At the TASK level, a missing Si atom close to the Si3N4/Si(111) heterointerface (4.6 Å into the Si from interface 1, at a site bonded to 4 Si) (remark: one site in one model; a nearby site is lower; a lower state of another sort isn't counted; the same calculation in HSE06 missed its lab check) shows a transition level above valence band of Si (0/-1) of 0.65 eV. At the TASK level, a Si dangling bond (backed by three Si, a model of the Pb1 centre) with added S near the interface of Si4O5N2 on a Si(001) substrate (1.1 Å into the Si from interface 2) (remark: one site in one model; a lower structure may be missing; the passivant also bonds to other atoms; the same calculation in HSE06 missed its lab check) shows a transition level above valence band of Si (+1/0) of 0.33 eV and a transition level above valence band of Si (0/-1) of 0.71 eV. At the HISS level, a Si vacancy near the interface of HfO2 on Si(001) (8.5 Å into the Si from interface 2, the lower (001) face of Si against HfO2, at a site bonded to 4 Si) (remark: one site in one model; the same calculation in HSE06 missed its lab check) shows a transition level above valence band of Si (0/-1) of 0.95 eV. At the TASK level, interstitial C near the interface of SiO2 on Si(001) (model 2) (1.3 Å into the Si from interface 1, bonded to 3 Si at charge +1, bonded to 3 Si at charge -2) (remark: one site in one model; one charge is only metastable; its rebonding leaves an atom further out short of a bond; the same calculation in HSE06 missed its lab check) shows a transition level above valence band of Si (-1/-2) of 1.33 eV. At the TASK level, a near-interface V_Si in the HfO2/SiO2/Si(001) gate stack (7.2 Å into the Si from interface 1, the upper (001) face of Si against SiO2, at a site bonded to 4 Si) (remark: one site in one model; one charge is only metastable; a nearby site is lower; a lower state of another sort isn't counted; the same calculation in HSE06 missed its lab check) shows a transition level above valence band of Si (+2/+1) of -0.42 eV. At the HISS level, a missing Si atom close to the Si2N2O/Si(001) heterointerface (9.0 Å into the Si from interface 2, at a site bonded to 4 Si) (remark: one site in one model; the defect moves or rebonds away from this site; a broken-symmetry spin state; the same calculation in HSE06 missed its lab check) shows a transition level above valence band of Si (0/-1) of 1.00 eV.